DFT results

* a shorted capacitor of tetragonal (P4mm) KNbO3 (001) between Pt(001) electrodes, 16 cation planes thick, ending in NbO2 below and KO above, fcc Pt strained to fit the film, abrupt single-domain model, polarized toward the top interface: PBEsol with a finer k-mesh on r2SCAN+rVV10 geometries (remark: the same calculation in HSE06 missed its lab check; a band edge is near the Fermi level in r2SCAN+rVV10, so carriers may spill into the film) electron barrier (interface that the polarization points away from) 0.00 eV, electron barrier (interface that the polarization points toward) -0.01 eV, hole barrier (interface that the polarization points away from) 1.55 eV, hole barrier (interface that the polarization points toward) 1.56 eV
* a shorted capacitor of wurtzite Al0.67Sc0.33N (0001) between Mo(110) electrodes, 8 cation planes thick, ordered alloy with zigzag chains of the rarer cation, bcc Mo strained to fit the film, abrupt single-domain model, with 1 N removed and 1 O added for each outermost cation at its top interface, polarized away from the top interface: LDA on r2SCAN+rVV10 geometries (remark: the same calculation in HSE06 missed its lab check) electron barrier (interface that the polarization points away from) 0.72 eV, electron barrier (interface that the polarization points toward) 1.15 eV, hole barrier (interface that the polarization points away from) 2.15 eV, hole barrier (interface that the polarization points toward) 1.72 eV
* short-circuited ZrB<sub>2</sub>(0001)/Zn<sub>0.67</sub>Mg<sub>0.33</sub>O(0001)/ZrB<sub>2</sub>(0001) capacitor with a wurtzite film and B-terminated electrodes, film thickness: 8 cation planes, alloy order: zigzag minority-cation chains, electrodes: AlB<sub>2</sub>-type ZrB<sub>2</sub> strained to the film, interfaces: abrupt, single domain: r2SCAN+rVV10 (remark: the same calculation in HSE06 missed its lab check; carriers spilled into the film in r2SCAN+rVV10, so barriers and fields reflect a pinned band edge, not the interface) electron barrier (interface that the polarization points away from) -1.22 eV, electron barrier (interface that the polarization points toward) 1.11 eV, hole barrier (interface that the polarization points away from) 3.33 eV, hole barrier (interface that the polarization points toward) 1.00 eV
* TiN/o-Hf<sub>0.5</sub>Zr<sub>0.5</sub>O<sub>2</sub>/TiN stack in short circuit ((001)-oriented Pca2_1 film, N-terminated (111) electrodes), 8 cation planes thick, ordered alloy, rock-salt TiN strained to fit the film, abrupt single-domain model, polarization counted from cubic fluorite, with 1/2 O added and 1/2 H added for each outermost cation at its top interface, polarized toward the top interface: PBEsol on r2SCAN+rVV10 geometries (remark: the same calculation in HSE06 missed its lab check; an electrode reconstructed) electron barrier (interface that the polarization points away from) 1.87 eV, electron barrier (interface that the polarization points toward) 2.11 eV, hole barrier (interface that the polarization points away from) 2.17 eV, hole barrier (interface that the polarization points toward) 1.93 eV
* a shorted capacitor of polar (Pca21) Hf0.5Zr0.5O2 (001) between Ta-ended TaN(111) electrodes, 8 cation planes thick, ordered alloy, rock-salt TaN strained to fit the film, abrupt single-domain model, polarization counted from cubic fluorite, with 1/2 O removed and 1/2 F added for each outermost cation at its top interface, polarized toward the top interface: RPBE on r2SCAN+rVV10 geometries (remark: the same calculation in HSE06 missed its lab check; an electrode reconstructed) electron barrier (interface that the polarization points away from) 0.73 eV, electron barrier (interface that the polarization points toward) 1.40 eV, hole barrier (interface that the polarization points away from) 3.43 eV, hole barrier (interface that the polarization points toward) 2.76 eV
* a shorted capacitor of wurtzite Al0.67Sc0.33N (0001) on W(110) and under Al(111), 8 cation planes thick, ordered alloy with zigzag chains of the rarer cation, bcc W and fcc Al strained to fit the film, abrupt single-domain model, polarized toward the top interface: HSE06 band edges on the r2SCAN+rVV10 line-up (remark: this method missed its lab check) electron barrier (interface that the polarization points away from) 1.25 eV, electron barrier (interface that the polarization points toward) 1.47 eV, hole barrier (interface that the polarization points away from) 2.96 eV, hole barrier (interface that the polarization points toward) 2.74 eV
* wurtzite ZnO(0001) slab between two NiAl(110) contacts held at equal potential, monodomain ferroelectric 8 cation layers thick, CsCl-type NiAl constrained to its in-plane lattice, abrupt interfaces: RPBE on r2SCAN+rVV10 geometries (remark: the same calculation in HSE06 missed its lab check; carriers spilled into the film in r2SCAN+rVV10, so barriers and fields reflect a pinned band edge, not the interface) electron barrier (interface that the polarization points away from) -1.04 eV, electron barrier (interface that the polarization points toward) -0.06 eV, hole barrier (interface that the polarization points away from) 1.95 eV, hole barrier (interface that the polarization points toward) 0.97 eV
* (001)-oriented monoclinic P21/c Hf<sub>0.5</sub>Zr<sub>0.5</sub>O<sub>2</sub> between two O-ended IrO<sub>2</sub>(100) electrodes, short-circuited, 8 cation planes thick, ordered alloy, clamped to the polar phase's lattice, twofold axis a along the polar phase's long axis, rutile IrO2 strained to fit the film, abrupt single-domain model: HSE06 band edges on the r2SCAN+rVV10 line-up (remark: this method missed its lab check) electron barrier (mean of both interfaces) 2.87 eV, hole barrier (mean of both interfaces) 2.59 eV
* TiN/Al<sub>0.67</sub>Sc<sub>0.33</sub>N/TiN stack in short circuit ((0001)-oriented wurtzite film, Ti-terminated (111) electrodes), 8 cation planes thick, ordered alloy with zigzag chains of the rarer cation, rock-salt TiN strained to fit the film, single domain, with 1/3 O added for each outermost cation at its top interface, polarized toward the top interface: HSE06 band edges on the r2SCAN+rVV10 line-up (remark: this method missed its lab check; the electrode is strained by up to 5.6%) electron barrier (interface that the polarization points away from) 1.00 eV, electron barrier (interface that the polarization points toward) 1.92 eV, hole barrier (interface that the polarization points away from) 3.28 eV, hole barrier (interface that the polarization points toward) 2.35 eV
* short-circuited MoN(0001)/ZnO(0001)/MoN(0001) capacitor with a wurtzite film and Mo-terminated electrodes, 8 cation planes thick, NiAs-type MoN strained to fit the film, single domain: RPBE on r2SCAN+rVV10 geometries (remark: the same calculation in HSE06 missed its lab check; an interface reacted; a band edge is near the Fermi level in r2SCAN+rVV10, so carriers may spill into the film) electron barrier (interface that the polarization points away from) -0.81 eV, electron barrier (interface that the polarization points toward) -1.09 eV, hole barrier (interface that the polarization points away from) 1.72 eV, hole barrier (interface that the polarization points toward) 2.00 eV
* short-circuited Ir(111)/wurtzite Al<sub>0.86</sub>Sc<sub>0.14</sub>N(0001)/Ir(111) capacitor, 8 cation layers thick, ordered alloy with minority cations in zigzag chains, fcc Ir strained to match the film, abrupt interfaces, single domain: LDA on r2SCAN+rVV10 geometries (remark: the same calculation in HSE06 missed its lab check) electron barrier (interface that the polarization points away from) 1.84 eV, electron barrier (interface that the polarization points toward) 2.12 eV, hole barrier (interface that the polarization points away from) 1.52 eV, hole barrier (interface that the polarization points toward) 1.24 eV
* a shorted capacitor of wurtzite AlN (0001) between Pt(111) electrodes, 8 cation planes thick, fcc Pt strained to fit the film, abrupt single-domain model, with 1/3 H added for each outermost cation at its top interface, polarized toward the top interface: PBEsol on r2SCAN+rVV10 geometries (remark: the same calculation in HSE06 missed its lab check; an electrode reconstructed) electron barrier (interface that the polarization points away from) 2.99 eV, electron barrier (interface that the polarization points toward) 2.86 eV, hole barrier (interface that the polarization points away from) 1.22 eV, hole barrier (interface that the polarization points toward) 1.35 eV
* TiN/o-ZrO<sub>2</sub>/TiN stack in short circuit ((001)-oriented Pca2_1 film, Ti-terminated (111) electrodes), thickness: 10 cation planes, electrodes: TiN (B1) strained to the film, model: abrupt single-domain, P reference: cubic fluorite: HSE06 band edges on the r2SCAN+rVV10 line-up (remark: this method missed its lab check; a band edge is near the Fermi level in r2SCAN+rVV10, so carriers may spill into the film; electrons in the film probably pin an interface's barrier) electron barrier (interface that the polarization points away from) 1.31 eV, electron barrier (interface that the polarization points toward) 0.62 eV, hole barrier (interface that the polarization points away from) 4.26 eV, hole barrier (interface that the polarization points toward) 4.95 eV
* shorted capacitor of polar (Pca21) ZrO2 (001) on Ti-ended TiN(111) and under Mo(110), 8 cation planes thick, rock-salt TiN and bcc Mo strained to fit the film, abrupt single-domain model, polarization counted from cubic fluorite, polarized toward the top interface: PBEsol with a finer k-mesh on r2SCAN+rVV10 geometries (remark: the same calculation in HSE06 missed its lab check) electron barrier (interface that the polarization points away from) 0.73 eV, electron barrier (interface that the polarization points toward) 1.30 eV, hole barrier (interface that the polarization points away from) 3.12 eV, hole barrier (interface that the polarization points toward) 2.55 eV
* short-circuited Ta(110)/wurtzite Ga<sub>0.67</sub>Sc<sub>0.33</sub>N(0001)/Ta(110) capacitor, 8 cation layers, ordered zigzag-chain alloy, bcc Ta electrodes lattice-matched to the film, monodomain: LDA on r2SCAN+rVV10 geometries (remark: the same calculation in HSE06 missed its lab check; the electrode is strained by up to 6.4%; an interface reacted; rough, as the potential in the film isn't linear) electron barrier (interface that the polarization points away from) 1.09 eV, electron barrier (interface that the polarization points toward) 0.97 eV, hole barrier (interface that the polarization points away from) 1.95 eV, hole barrier (interface that the polarization points toward) 2.06 eV
* shorted FeCAP made of (001)-oriented Pca21 Hf<sub>0.5</sub>Zr<sub>0.5</sub>O<sub>2</sub> and Mo(110) electrodes, 8 cation planes thick, ordered alloy, bcc Mo strained to fit the film, abrupt single-domain model, polarization relative to cubic fluorite, Pt replacing the metal in the top electrode's first plane, P pointing toward the top interface: LDA on r2SCAN+rVV10 geometries (remark: the same calculation in HSE06 missed its lab check; an electrode reconstructed) electron barrier (interface that the polarization points away from) 1.50 eV, electron barrier (interface that the polarization points toward) 2.80 eV, hole barrier (interface that the polarization points away from) 2.54 eV, hole barrier (interface that the polarization points toward) 1.24 eV
* short-circuited MoN(0001)/Al<sub>0.86</sub>B<sub>0.14</sub>N(0001)/MoN(0001) capacitor with a wurtzite film and Mo-terminated electrodes, 8 cation layers, ordered alloy with the minority cation in zigzag chains, NiAs-structure MoN electrodes strained to the film's in-plane lattice, single domain: LDA on r2SCAN+rVV10 geometries (remark: the same calculation in HSE06 missed its lab check; the electrode is strained by up to 6.4%; an interface reacted) electron barrier (interface that the polarization points away from) 2.05 eV, electron barrier (interface that the polarization points toward) 2.22 eV, hole barrier (interface that the polarization points away from) 2.47 eV, hole barrier (interface that the polarization points toward) 2.30 eV
* a shorted capacitor of polar (Pca21) Hf0.5Zr0.5O2 (001) between Cu(001) electrodes, 8 cation planes thick, ordered alloy, fcc Cu strained to fit the film, abrupt single-domain model, polarization counted from cubic fluorite: PBEsol with a finer k-mesh on r2SCAN+rVV10 geometries (remark: the same calculation in HSE06 missed its lab check) electron barrier (interface that the polarization points toward) 1.86 eV
* shorted FeCAP made of (001)-oriented Pca21 HfO<sub>2</sub> and W(110) electrodes, thickness 8 cation planes, bcc W matched in-plane to the film, ideal abrupt single-domain model, P measured from the cubic fluorite reference, per outermost cation at the top interface 1/2 O taken out and 1/2 N put in, P directed at the top interface: RPBE on r2SCAN+rVV10 geometries (remark: the same calculation in HSE06 missed its lab check) electron barrier (interface that the polarization points away from) 1.58 eV, electron barrier (interface that the polarization points toward) 1.28 eV, hole barrier (interface that the polarization points away from) 2.97 eV, hole barrier (interface that the polarization points toward) 3.27 eV
* VN/Al<sub>0.86</sub>B<sub>0.14</sub>N/VN stack in short circuit ((0001)-oriented wurtzite film, N-terminated (111) electrodes), monodomain film with 8 cation planes, chemically ordered with the minority cation in zigzag chains, lattice mismatch taken up by straining the rocksalt VN: PBEsol with a finer k-mesh on r2SCAN+rVV10 geometries (remark: the same calculation in HSE06 missed its lab check; an electrode reconstructed; an interface reacted; sensitive to spin) electron barrier (interface that the polarization points away from) 3.29 eV, electron barrier (interface that the polarization points toward) 3.10 eV, hole barrier (interface that the polarization points away from) 1.16 eV, hole barrier (interface that the polarization points toward) 1.35 eV
* TiB<sub>2</sub>/o-ZrO<sub>2</sub>/TiB<sub>2</sub> stack in short circuit ((001)-oriented Pca2_1 film, B-terminated (0001) electrodes), thickness 8 cation planes, AlB<sub>2</sub>-structured TiB<sub>2</sub> strained in plane to the ferroelectric, atomically sharp interfaces, monodomain, polarization with respect to the cubic fluorite phase: PBEsol on r2SCAN+rVV10 geometries (remark: the same calculation in HSE06 missed its lab check) electron barrier (interface that the polarization points away from) 1.33 eV, electron barrier (interface that the polarization points toward) 1.96 eV, hole barrier (interface that the polarization points away from) 2.56 eV, hole barrier (interface that the polarization points toward) 1.93 eV
* short-circuited Cr/PbTiO<sub>3</sub>/Cr heterostructure (tetragonal P4mm film, all layers (001)-oriented), 16 cation planes thick, ending in TiO2 below and PbO above, bcc Cr strained to fit the film, abrupt single-domain model, polarized toward the top interface: PBEsol on r2SCAN+rVV10 geometries (remark: the same calculation in HSE06 missed its lab check; carriers spilled into the film in r2SCAN+rVV10, so barriers and fields reflect a pinned band edge, not the interface) electron barrier (interface that the polarization points away from) 0.24 eV, electron barrier (interface that the polarization points toward) -0.13 eV, hole barrier (interface that the polarization points away from) 1.44 eV, hole barrier (interface that the polarization points toward) 1.82 eV
* w-GaN(0001) capacitor with SrO-terminated SrVO<sub>3</sub>(001) electrodes under short-circuit boundary conditions, film thickness 8 cation planes, cubic perovskite SrVO<sub>3</sub> electrodes strained to the film, sharp interfaces, single domain: spin-polarized r2SCAN+rVV10 on geometries relaxed without spin (remark: the same calculation in HSE06 missed its lab check; an electrode reconstructed; sensitive to spin; carriers spilled into the film in r2SCAN+rVV10, so barriers and fields reflect a pinned band edge, not the interface; in GaN, electron barriers came out too high and hole barriers too low) electron barrier (interface that the polarization points away from) 2.62 eV, electron barrier (interface that the polarization points toward) -0.81 eV, hole barrier (interface that the polarization points away from) -0.31 eV, hole barrier (interface that the polarization points toward) 3.12 eV
* shorted FeCAP made of (111)-oriented Pca21 Hf<sub>0.5</sub>Zr<sub>0.5</sub>O<sub>2</sub> and Ru(0001) electrodes, 6 cation planes thick, ordered alloy, hcp Ru strained to fit the film, abrupt single-domain model, polarization counted from cubic fluorite, with Mg in place of all the outermost cations and 1 O removed for each outermost cation at its top interface, polarized away from the top interface: LDA on r2SCAN+rVV10 geometries (remark: the same calculation in HSE06 missed its lab check) electron barrier (interface that the polarization points away from) 2.47 eV, electron barrier (interface that the polarization points toward) 1.63 eV, hole barrier (interface that the polarization points away from) 1.47 eV, hole barrier (interface that the polarization points toward) 2.32 eV
* a shorted capacitor of tetragonal (P4mm) PbZr0.5Ti0.5O3 (001) between Co-ended CoAl(001) electrodes, 17 cation planes thick, ending in (Zr,Ti)O2, ordered alloy, CsCl-type CoAl strained to fit the film, abrupt single-domain model: r2SCAN+rVV10 (remark: the same calculation in HSE06 missed its lab check; sensitive to spin; a band edge is near the Fermi level in r2SCAN+rVV10, so carriers may spill into the film) electron barrier (interface that the polarization points away from) 1.44 eV, electron barrier (interface that the polarization points toward) 0.13 eV, hole barrier (interface that the polarization points away from) 1.38 eV, hole barrier (interface that the polarization points toward) 2.69 eV
* FE ZrO<sub>2</sub>(111) (Pca2_1) between (111)-oriented silver plates with no voltage across them, MFM stack with abrupt interfaces, single-domain FE of 6 cation layers, FCC silver strained to the FE lattice, P counted from nonpolar cubic fluorite: TASK on r2SCAN+rVV10 geometries (remark: the same calculation in HSE06 missed its lab check; the electrode is strained by up to 6.2%) electron barrier (interface that the polarization points away from) 1.89 eV, electron barrier (interface that the polarization points toward) 1.34 eV, hole barrier (interface that the polarization points away from) 3.23 eV, hole barrier (interface that the polarization points toward) 3.77 eV
* a shorted capacitor of polar (Pca21) HfO2 (001) between Mo(110) electrodes, 8 cation planes thick, bcc Mo strained to fit the film, abrupt single-domain model, polarization counted from cubic fluorite, with 1/2 O removed and 1/2 N added for each outermost cation at its top interface, polarized toward the top interface: r2SCAN+rVV10 (remark: the same calculation in HSE06 missed its lab check) electron barrier (interface that the polarization points away from) 1.82 eV, electron barrier (interface that the polarization points toward) 1.52 eV, hole barrier (interface that the polarization points away from) 3.14 eV, hole barrier (interface that the polarization points toward) 3.43 eV
* (001)-oriented tetragonal PbZr<sub>0.5</sub>Ti<sub>0.5</sub>O<sub>3</sub> film (P4mm) sandwiched between shorted oxygen-terminated RuO<sub>2</sub>(101) electrodes, 11 cation planes thick, ending in (Zr,Ti)O2, ordered alloy, rutile RuO2 strained to fit the film, abrupt single-domain model: PBEsol on r2SCAN+rVV10 geometries (remark: the same calculation in HSE06 missed its lab check; the electrode is strained by up to 5.5%; an electrode reconstructed; sensitive to spin) electron barrier (interface that the polarization points away from) 1.93 eV, electron barrier (interface that the polarization points toward) 0.89 eV, hole barrier (interface that the polarization points away from) 0.49 eV, hole barrier (interface that the polarization points toward) 1.53 eV
* short-circuited V/PbZr<sub>0.5</sub>Ti<sub>0.5</sub>O<sub>3</sub>/V heterostructure (tetragonal P4mm film, all layers (001)-oriented), 17 cation planes thick, ending in PbO, ordered alloy, bcc V strained to fit the film, single domain: HSE06 band edges on the r2SCAN+rVV10 line-up (remark: this method missed its lab check; the electrode is strained by up to 5.3%; an interface reacted) electron barrier (interface that the polarization points away from) 1.21 eV, electron barrier (interface that the polarization points toward) 0.85 eV, hole barrier (interface that the polarization points away from) 2.32 eV, hole barrier (interface that the polarization points toward) 2.68 eV
* short-circuited Pt(111)/wurtzite Al<sub>0.67</sub>Sc<sub>0.33</sub>N(0001)/Pt(111) capacitor, 8 cation planes thick, ordered alloy with zigzag chains of the rarer cation, fcc Pt strained to fit the film, single domain, with 1/3 F added for each outermost cation at its top interface, polarized away from the top interface: TASK on r2SCAN+rVV10 geometries (remark: the same calculation in HSE06 missed its lab check; an interface reacted) electron barrier (interface that the polarization points away from) 2.58 eV, electron barrier (interface that the polarization points toward) 2.70 eV, hole barrier (interface that the polarization points away from) 1.41 eV, hole barrier (interface that the polarization points toward) 1.29 eV
* shorted FeCAP made of (001)-oriented Pca21 ZrO<sub>2</sub> and Mo(110) electrodes, thickness 8 cation planes, bcc Mo matched in-plane to the film, ideal abrupt single-domain model, P measured from the cubic fluorite reference, per outermost cation at the top interface 1/2 O taken out and 1/2 N put in, P directed at the top interface: PBEsol on r2SCAN+rVV10 geometries (remark: the same calculation in HSE06 missed its lab check) electron barrier (interface that the polarization points away from) 1.12 eV, electron barrier (interface that the polarization points toward) 0.51 eV, hole barrier (interface that the polarization points away from) 2.75 eV, hole barrier (interface that the polarization points toward) 3.36 eV
* short-circuited Mo(110)/wurtzite ZnO(0001)/Mo(110) capacitor, N = 8 cation layers, bcc Mo electrodes in-plane strained to the film, one domain: RPBE on r2SCAN+rVV10 geometries (remark: the same calculation in HSE06 missed its lab check; an interface reacted; carriers spilled into the film in r2SCAN+rVV10, so barriers and fields reflect a pinned band edge, not the interface) electron barrier (interface that the polarization points away from) -0.73 eV, electron barrier (interface that the polarization points toward) -0.67 eV, hole barrier (interface that the polarization points away from) 1.64 eV, hole barrier (interface that the polarization points toward) 1.58 eV